DFT results

Task: estimate the SevenNet-0 (machine-learned potential) result for Co2Ni3Ag (P4/mmm) (ε_biax = -0.75% in the (001) plane) (remark: without LO-TO splitting).
Answer: highest zone-center phonon frequency 269 cm-1

Q: What does r2SCAN give for CdMg3ZnS2Te3 (Cm) (ε_biax = -0.8% in the (001) plane)?
A: The energy relative to the unstrained cell is 0.699 meV/atom and the mean in-plane stress, positive in tension is -0.495 GPa.

Q: What does PBEsol give for fluorite-type SrCl2 (Fm-3m)?
A: The mean lattice thermal conductivity at 300 K is 2.810 W/(m K) and the mean lattice thermal conductivity at 300 K with a single isotope of each element is 2.832 W/(m K).
As measured, SrCl2 (Fm-3m) has a thermal conductivity of 2.11 W/(m K) (ceramic, 300 K, hot-pressed, impure, corrected for 3 vol% TiO2 opacifier).

Task: estimate the HSE06 result for AgBaIrH6 (F-43m) (on the lattice of NaBaIrH6).
Answer: calculated smallest direct gap 4.540 eV

Q: What does HSE06 give for Tl3ClBr2 (Immm)?
A: The calculated band gap is 2.9 eV.

Q: What does HSE06 give for Ag3Cu2In (P-6m2)?
A: The density of states within about 0.2 eV of the Fermi level is 0.234 states/eV per atom.

Task: estimate the HSE12s result for hexagonal magnesium diboride.
Answer: density of states within about 0.4 eV of the Fermi level 0.191 states/eV per atom

Q: What does PBEsol give for CaYCuZn (F-43m)?
A: The elastic Debye temperature is 293.7 K.

Q: What does HSE06 give for NbW4Mo (C2/m) (at 4 GPa) (remark: without LO-TO splitting)?
A: The highest zone-center phonon frequency is 286 cm-1.

Q: What does WC give for Li3NbSe3Te (R3m)?
A: The formation energy is -0.9 eV/atom.

Q: What does PBEsol give for GaIn4As3P2 (R3m) (P = 1 GPa)?
A: The lowest optical phonon at the zone centre (negative if imaginary) is 32.36 cm⁻¹.

Task: estimate the PBEsol result for SrRhP (P63/mmc).
Answer: volume 21 Å³/atom